First-principles data

We ran r²SCAN on NaTlCl3 (space group R3, rhombohedral) and found that its ε_∞ is 3.28.